Simulation summary

With PBEsol on HSE06 geometries, we obtain for a Mg dopant on a Zn site complexed with a Sn dopant on a Zn site in zinc oxide (ZnO) (charge +1, spin 1/2, about Cs symmetry, nucleus: Mg with 4 O at 1.94 to 2.02 Å, part of the defect, 3.3 Å from the atom with the most spin) (remark: probably depends on the cell's size; the isotropic part lacks core polarization) an isotropic hyperfine constant a(²⁵Mg) of -2.39 MHz and an axial component b of the ²⁵Mg hyperfine tensor (A$_∥$ = A$_{iso}$ + 2b) of -0.05 MHz.
Calculations on a Mg dopant on a Hf site complexed with a vacancy on the O sublattice in o-hafnium oxide (space group Pca2$_1$) (charge +1, spin 1/2, on the O site with 3 Hf at a mean 2.10 Å, about C1 symmetry, nucleus: Mg with 6 O at 2.05 to 2.27 Å, part of the defect, 2.24 Å from the atom with the most spin) with HSE06 (remark: this charge is never the stable one; the electron may be partly the host's own; the isotropic part lacks core polarization) yield an isotropic hyperfine constant a(²⁵Mg) of 1.57 MHz and an axial component b of the ²⁵Mg hyperfine tensor (A$_∥$ = A$_{iso}$ + 2b) of -0.27 MHz.
Calculations on a Mg dopant on a B site complexed with H in an interstitial position in hexagonal boron nitride (at the measured lattice, charge +1, spin 1/2, about C1 symmetry, nucleus: Mg with 4 N at 1.96 to 2.12 Å and 1 H at 2.12 Å, part of the defect, 2.0 Å from the atom with the most spin) with r²SCAN on HSE06 geometries (remark: the isotropic part lacks core polarization) yield an isotropic hyperfine constant a(²⁵Mg) of 6.68 MHz and an axial component b of the ²⁵Mg hyperfine tensor (A$_∥$ = A$_{iso}$ + 2b) of -0.52 MHz.
Calculations on a Mg dopant on an In site complexed with a Mg dopant on an In site in cubic indium oxide (charge -1, spin 1/2, on the In site with 6 O at a mean 2.18 Å and the In site with 6 O at a mean 2.19 Å, about C1 symmetry, nucleus: Mg with 6 O at 2.12 to 2.26 Å, part of the defect, 2.26 Å from the atom with the most spin) with r²SCAN on HSE06 geometries (remark: this charge is never the stable one; the isotropic part lacks core polarization) yield an isotropic hyperfine constant a(²⁵Mg) of 1.65 MHz and an axial component b of the ²⁵Mg hyperfine tensor (A$_∥$ = A$_{iso}$ + 2b) of -0.17 MHz.
With DD-PBE0 on HSE06 geometries, we obtain for a Ga dopant on a Mg site complexed with a vacancy on the O sublattice in magnesium oxide (MgO) (charge 0, spin 1/2, about C4v symmetry, nucleus: Mg with 5 O at 2.06 to 2.11 Å, 2.86 Å from the atom with the most spin, mean of 4 alike) (remark: the isotropic part lacks core polarization) an isotropic hyperfine constant a(²⁵Mg) of -6.36 MHz and an axial component b of the ²⁵Mg hyperfine tensor (A$_∥$ = A$_{iso}$ + 2b) of -0.75 MHz.
Calculations on a Mg dopant on a Si site in zinc-blende silicon carbide (3C polytype, charge +1, spin 3/2, about Td symmetry, nucleus: Mg with 4 C at 2.13 Å, part of the defect, 2.13 Å from the atom with the most spin) with DD-PBE0 on HSE06 geometries (remark: the isotropic part lacks core polarization) yield an isotropic hyperfine constant a(²⁵Mg) of 9.23 MHz and an axial component b of the ²⁵Mg hyperfine tensor (A$_∥$ = A$_{iso}$ + 2b) of 0.00 MHz.
Calculations on Mg on C's site next to a vacancy of C in C (space group Fd-3m) (charge +1, spin 3/2, about C2h symmetry, nucleus: Mg with 6 C at 2.09 to 2.10 Å, part of the defect, 2.1 Å from the atom with the most spin) with HSE06 (remark: a state with opposed spins is lower; the ground state is unsure; the isotropic part lacks core polarization) yield an isotropic hyperfine constant a(²⁵Mg) of 9.90 MHz and an axial component b of the ²⁵Mg hyperfine tensor (A$_∥$ = A$_{iso}$ + 2b) of 1.83 MHz.